First-principles data

Calculations on Cu2BeO2 (I4/mmm) with r²SCAN yield a mean energy of the longitudinal polar phonons of 94 meV, an electronic permittivity behind the polarons of 4.47 and a static permittivity behind the polarons of 5.5.

With r²SCAN, we obtain for LiCuO (I41/acd) a mean energy of the longitudinal polar phonons of 66 meV, an electronic permittivity behind the polarons of 5.27 and a static permittivity behind the polarons of 8.0.